First-principles data

* Ru<sub>2</sub>PtNiAl<sub>4</sub> [P4mm]: MACE-MPA-0 (machine-learned potential) atomic volume 13.4 Å³/atom